First-principles data

## Zn3SnS4 (I-42m)
r2SCAN results
formation energy per atom: -0.70 eV atom⁻¹

## MgYNS (P4/mmm, #123)
RPA@r²SCAN results
formation energy per atom: -1.65 eV atom⁻¹